formula  space group  case  theory  remark  result
isolated system of one neutral magnesium atom and one neutral hafnium atom  -  lowest electronic state found, relative to the separated-atom limit  scalar-relativistic ωB97M-V  not checked against measurements; lacks spin-orbit coupling, which matters here  interaction energy (2.6 Å apart) 0.207 eV; interaction energy (2.8 Å apart) -0.060 eV
H_i in a-Ga-Zn-O (Ga:Zn = 1:5)  -  -  HSE06 hybrid DFT  a learned potential made the glass; probably too shallow; leaves out levels buried in the valence band  standard deviation over sites of the filled Kohn-Sham level of H (charge -1) 0.22 eV
an isolated pair of neutral F and Ta atoms  -  lowest electronic state found, spin-unrestricted  scalar-relativistic CCSD(T)  unlike r2SCAN's  net number of unpaired spins (0.9 Å apart) 2; net number of unpaired spins (1 Å apart) 2; net number of unpaired spins (1.1 Å apart) 2; net number of unpaired spins (1.2 Å apart) 2; net number of unpaired spins (1.3 Å apart) 2; net number of unpaired spins (1.4 Å apart) 2
wurtzite AlN  P63mc  N on Al's site, charge -2, spin 1, about Cs symmetry, nucleus: N with 1 N at 1.33 Å, part of the defect and with the most spin  HSE06 hybrid DFT  -  principal ¹⁴N hyperfine value (smallest in size) -13.3 MHz; principal ¹⁴N hyperfine value (middle in size) 44.4 MHz; principal ¹⁴N hyperfine value (largest in size) 45.8 MHz; core-polarization part of the isotropic ¹⁴N hyperfine coupling -37.5 MHz
rock-salt TiN  Fm-3m  averaged over orientations, single crystal with fully diffuse surfaces  r²SCAN + a Boltzmann size-effect model  not checked against measurements; its bulk resistivity comes from a calculation that missed its lab check  thin-film resistivity at 295 K (5 nm thick) 22.3 μΩ cm; thin-film resistivity at 295 K (10 nm thick) 19.2 μΩ cm; thin-film resistivity at 295 K (20 nm thick) 17.7 μΩ cm; thin-film resistivity at 295 K (50 nm thick) 16.9 μΩ cm
pristine Cu(110) surface  -  etch step Cl2(g) → 2 Cl (each on 2 Cu) (Cl2 breaking its Cl-Cl bond), A = 1.08 nm² per surface cell  r²SCAN+rVV10  -  zero-point correction to the reaction energy (from the separated reactants to the product) 0.02 eV
gaseous Si(nPr)(OMe)3  -  name: trimethoxy(propyl)silane  ωB97X-D3(BJ)  -  Hirshfeld charge on the Si atom 0.51 e; Hirshfeld charge on the propyl ligand -0.07 e; least positive Hirshfeld charge on one methoxo ligand -0.15 e; most positive Hirshfeld charge on one methoxo ligand -0.14 e
amorphous In-Ga-Zn oxide (In:Ga:Zn = 3:1:2)  -  O atom (bonded to 4 Zn; 3.54 Å from the defect) at an O vacancy (charge +2; the missing O was bonded to 2 In and 2 Zn; nearest metals Zn at 1.9 Å, In at 2.2 Å, In at 2.3 Å, Zn at 2.5 Å and In at 3.6 Å)  r2SCAN meta-GGA  such values missed their lab check; a learned potential made the glass  quadrupole coupling C_Q of ¹⁷O -3.15 MHz; field-gradient asymmetry η 0.77
monoclinic ZrO2(010) sandwiched between TiN(001) electrodes with an excess of 5.5 O atoms/nm²  -  Ti atom (bonded to 2 O at 1.81 to 2.21 Å and 4 N at 2.06 to 2.22 Å; 2.2 Å from the defect's centre; in the electrode's outer plane) at an N vacancy (in the electrode's outer plane) in a stack  LAK ΔSCF on r²SCAN geometries  atoms' shifts narrowly missed their lab check; one small model of the interface; includes a wider rearrangement of the stack; atoms move off their sites  core-level Ti 2p binding-energy shift (relative to the same atom without the defect) -0.56 eV
the reaction CHCCHCCH* + O* → CHCCHCC* + OH* on Ru(0001)  -  -  harmonic transition-state theory on optB88-vdW//rev-vdW-DF2  the same calculation in rev-vdW-DF2 missed its lab check on barriers  log10 of the forward rate constant in s⁻¹ (200 °C, per site at unit coverages) -4.7; log10 of the forward rate constant in s⁻¹ (300 °C, per site at unit coverages) -1.5; log10 of the forward rate constant in s⁻¹ (400 °C, per site at unit coverages) 0.7; log10 of the backward rate constant in s⁻¹ (300 °C, per site at unit coverages) 4.9
single Al adatom on a free-standing h-BN monolayer containing a single N vacancy  -  as-landed position, atom supplied from below  r²SCAN+rVV10  -  Bader charge of Al 1.01 e; Hirshfeld moment of Al 0.00 μB; net spin moment 0 μB; shortest Al-B distance 2.12 Å
gaseous YCl2(OMe)⁻  -  doublet, anion of: dichloro(methoxo)yttrium  ωB97X-D3(BJ)  -  zero-point energy 1.160 eV; lowest harmonic wavenumber 51 cm-1; highest harmonic wavenumber 3020 cm-1
dissociation of HOCO⁺ into CO⁺ and OH in the gas phase  -  parent molecule: hydroxyformyl radical  ωB97M-V//ωB97X-D3(BJ)  not checked against measurements  dissociation energy at 0 K 7.27 eV
isolated system of one neutral neon atom and one neutral bismuth atom  -  lowest electronic state found, relative to the separated-atom limit  scalar-relativistic Hartree-Fock  not checked against measurements  interaction energy (0.25 Å apart) 8005.0 eV; interaction energy (0.3 Å apart) 5160.5 eV; interaction energy (0.35 Å apart) 3495.6 eV; interaction energy (0.4 Å apart) 2459.5 eV; interaction energy (0.45 Å apart) 1772.2 eV; interaction energy (0.5 Å apart) 1297.3 eV
β-Si3N4(0001) with 6.0 OH and 6.0 NH per nm²  -  recoil ejection of H from the surface, kick along the outward normal to the H atom, which has 1 H-O bond to the surface and lies 0.07 Å below the highest atom, 1.50 nm² cell at 0 K  r²SCAN molecular dynamics  not checked against measurements; from the kinematics of one elastic head-on hit from behind, so not a sputtering threshold  minimum He ion energy to give the threshold recoil 11.4 eV; minimum Ne ion energy to give the threshold recoil 40.4 eV; minimum Ar ion energy to give the threshold recoil 76.2 eV; minimum Kr ion energy to give the threshold recoil 156 eV; minimum Xe ion energy to give the threshold recoil 242 eV; minimum electron energy to give the threshold recoil 3.35 keV
α-cristobalite SiO2(101) with 4.9 single silanols per nm²  -  reaction O-H* + PO(OMe)3 → O-PO(OMe)2* + MeOH (first ligand exchange), 1.63 nm² cell  ωB97M-V//r²SCAN+rVV10  r2SCAN+rVV10 missed its lab check on barriers  activation barrier (from the adsorbed state) 2.01 eV; transition-state energy (relative to the separated reactants) 0.82 eV; reverse barrier (from the adsorbed products) 1.94 eV
freestanding HfO2 membrane with (001) faces and 6 cation layers, derived from the polar oIII polymorph (Pca2_1)  -  polar axis along c, 1×2 supercell (52 Å²) with 2 OH⁻ adsorbed on the positive surface and 2 H⁺ on the negative, 1 Zr substituting for Hf in the negative surface's outermost cation layer  r²SCAN on r²SCAN+rVV10 geometries  not checked against measurements; sensitive to the arrangement of H  change on doping in the vacuum-level step (polarization's positive face minus polarization's negative face) 0.02 eV
hydroxylated m-ZrO2(-111) with 4.5 bridging OH/nm²  -  reaction Mo(NMe2)4 → Mo(NMe2)3* + NMe2* (with further changes of bonds; Mo(NMe2)4 = tetrakis(dimethylamido)molybdenum), slab cell with a surface area of 1.33 nm²  rev-vdW-DF2//r²SCAN+rVV10  not checked against measurements; other bonds change too  reaction energy (from the separated reactants to the adsorbed products) -2.73 eV
C solutes at the symmetric Σ3 (111)[1-10] tilt boundary in bcc W  -  interstitial segregant, 5.75 atoms/nm² of boundary  PBEsol+SOC + Landauer transport  the same calculation in r2SCAN missed its lab check on pure metals' clean boundaries; the functionals differ widely on the added resistance; may not be converged  specific resistance added to the clean boundary's 0.73 fΩ m²; specific resistance 2.17 fΩ m²; mean electron reflection probability 63.2 %; Landauer conductance per area 0.2913 ×10¹⁵ S/m²
gas-phase oxidative addition of SiH2Cl2 to Ru(CO)4 to form Ru(SiH2Cl)Cl(CO)4  -  -  transition-state theory with Eckart tunneling on CCSD(T)//ωB97X-D3(BJ)  the same calculation in ωB97M-V missed its lab check on rates; overstated, as the saddle lies below the reactants; may be far slower at low pressure; its basis overbinds saddles with such heavy atoms, so the barrier is probably too low  log10 of the rate constant in cm³ molecule⁻¹ s⁻¹ (100 °C, high-pressure limit) -15.6; log10 of the rate constant in cm³ molecule⁻¹ s⁻¹ (200 °C, high-pressure limit) -15.6; log10 of the rate constant in cm³ molecule⁻¹ s⁻¹ (300 °C, high-pressure limit) -15.5; log10 of the rate constant in cm³ molecule⁻¹ s⁻¹ (400 °C, high-pressure limit) -15.4
W3 cluster on Rh(111)  -  best structure from the search, no reaction with the substrate  RPBE  the same calculation in r2SCAN+rVV10 missed its lab check  binding energy per atom against isolated adatoms (positive if bound) 0.22 eV; energy to detach one atom as an isolated adatom 0.92 eV; energy per atom relative to the bulk metal 1.53 eV; binding energy per atom against free atoms (positive if bound) 6.13 eV
the aqueous cleavage of the Si-H bond of Si(SiH3)3-H (a cluster model of silicon) by water (helped by F⁻)  -  3 further explicit waters, etchant at 1 mol/L, an alternative to the lowest path found, associative path  LC-ωPBE-D3(BJ)/SMD//B3LYP-D4  this method missed its lab check  Gibbs energy barrier at 25 °C (largest rise from the reactants or any minimum reached first) 160.7 kJ/mol
surface reaction O2(ads) → 2 O(ads) on O-precovered tetragonal MoSi2(112) (Si termination, 12.1 O/nm²)  -  lateral cell area: 1.24 nm²  harmonic transition-state theory on optB88-vdW//rev-vdW-DF2  the same calculation in rev-vdW-DF2 missed its lab check on clean surfaces' barriers; the layer has a lower arrangement that the search missed; the surface itself rearranges; the layer rearranges into a higher form than its reference, and a lower one may exist; may include a further rebuilding of the surface; the path may rise further; any barrier to entering the layer is left out; only an estimate, as no saddle converged  log10 of the reaction probability per collision from the gas (300 °C, if the layer doesn't block it) 0.0
1,3-dimethylimidazol-2-ylidene adsorbed on hydroxylated anatase TiO2(001), with 4.7 terminal OH per nm²  -  coverage 0.78 per nm², intact  HSE06-D3//r²SCAN+rVV10  not checked against measurements; the real surface's reconstruction is left out; at best metastable, as a reacted form is lower in r2SCAN+rVV10  adsorption energy (negative if bound) -1.62 eV
bare amorphous InGaZnO4 substrate  -  O atom (in C2H3O2; bonded to C, and to In of the surface) of reacted acetic acid (split into C2H3O2 (on In and Zn) and H (on O)), surface coverage 0.86 nm⁻²  r²SCAN on r²SCAN+rVV10 geometries  one small patch, and a learned potential made the glass; other products may be lower  Bader charge of O (ground state) -1.28 e; Bader charge of O (with the core hole, counting its charge) -0.73 e; adsorbate's gain of Bader electrons with the core hole (which overstates the charge transfer) 0.20
clean (110) surface of InP following HBr adsorption to a coverage of 8.2 molecules/nm²  -  A = 1.47 nm² per surface cell  r²SCAN+rVV10  a rebuilt layer, which a real surface needn't reach; from a provisional projection  mean Br-In ICOHP (added Br bonded to 1 In) -5.03 eV; mean Br-In bond order ICOBI (added Br bonded to 1 In) 0.82
OsAl  Pm-3m  interstitial F, under 1 bar each of HF and H2, if no compound forms  r2SCAN meta-GGA  not checked against measurements  log10 of the solubility in F atoms per host atom (100 °C) -56.8; log10 of the solubility in F atoms per host atom (400 °C) -33.2; log10 of the solubility in F atoms per host atom (800 °C) -22.2
gas-phase oxidative addition Rh(EtCp) + Si2H6 → Rh(EtCp)(SiH3)2  -  -  ωB97X-D3(BJ)  -  Hirshfeld charge on the Rh in the first reactant 0.23 e; Si-Si distance (reacting bond in the second reactant) 2.33 Å; Si-Si Mayer bond order (reacting bond in the second reactant) 0.95; Hirshfeld charge on the Si at the reaction site in the second reactant 0.2 e
loss of one I atom from adsorbed AlCl3I to the surface, forming AlCl3* and I*, on Al-terminated Al3Ta(110)  -  -  optB88-vdW//rev-vdW-DF2  this method puts whole depositions too far uphill  reaction energy (each species adsorbed separately) -0.87 eV
breakdown of Mo(CO)(NO) already adsorbed on molybdenum (111) into Mo(CO)* and NO*  -  -  harmonic transition-state theory on r²SCAN+rVV10//rev-vdW-DF2  the same calculation in rev-vdW-DF2 missed its lab check on barriers; only an estimate, as no saddle converged  log10 of the forward rate constant in s⁻¹ (200 °C) 6.5; log10 of the forward rate constant in s⁻¹ (300 °C) 7.7; log10 of the forward rate constant in s⁻¹ (400 °C) 8.5; log10 of the backward rate constant in s⁻¹ (300 °C, per site at unit coverages) 9.5
O-deficient, La-doped monoclinic HfO2 (P21/c), 6.25% of cation sites holding La and 1.56% of O sites empty for charge neutrality  -  εxx = εyy = +3% referred to the polar phase's (001) plane, this phase's own lowest-energy orientation, one SQS realization, Hf30La2O63  r2SCAN meta-GGA  not checked against measurements  mean static permittivity (at fixed strain) 19.4; static permittivity normal to the film (at fixed strain, with its long axis in the film's plane and its twofold axis in the film's plane) 21.2; mean optical permittivity 4.51; lowest principal static permittivity (at fixed strain) 16.6; middle principal static permittivity (at fixed strain) 20.0; highest principal static permittivity (at fixed strain) 21.4
gas-phase DEA pathway from SnCl3(NSi2H6) to the fragment anion NSi2H6⁻ and its neutral counterpart SnCl3  -  -  PBE0-D3(BJ)//ωB97X-D3(BJ)  not checked against measurements  thermochemical threshold energy at 0 K 0.31 eV